* BiNbO4 in Pnna, (100) surface: DFT-r2SCAN surface energy γ 0.80 J/m²
* MgHgCd2Te4 in I-42m, (001) surface: r2SCAN+rVV10 surface energy γ 0.45 J/m²
* Cu2FeSn3S8 in No. 166, (21-31) surface, nonmagnetic calculation: r2SCAN+rVV10 (remark: perhaps lowered by a distortion) surface energy γ 0.75 J/m²
* ordered HgTe0.5S0.5 in No. 33, (110) surface: r2SCAN+rVV10 (remark: perhaps lowered by a distortion) surface energy γ 0.25 J/m²
* Sr6PbO8 in Fm-3m, (100) surface: DFT-r2SCAN surface energy γ 0.62 J/m²
* Hf6Pd7Al16 in No. 225, (110) surface: r2SCAN+rVV10 surface energy γ 1.99 J/m²
* Sr5Bi3O12 in No. 2, (010) surface: DFT-r2SCAN surface energy γ 0.95 J/m²
* RbO3 in P21, (10-1) surface: DFT-r2SCAN (remark: may be polar) surface energy γ 0.09 J/m²
* HgIn4Te3 in No. 215, (210) surface: r2SCAN+rVV10 surface energy γ 0.40 J/m²
* Al2MoO6 in P42/mnm, (110) surface: r2SCAN+rVV10 surface energy γ 1.04 J/m²
* Ta4VGe3 in No. 140, (211) surface: DFT-r2SCAN surface energy γ 2.13 J/m²
* BaSr3Hf4O12 in P4/mmm, (001) surface: DFT-r2SCAN surface energy γ 1.20 J/m²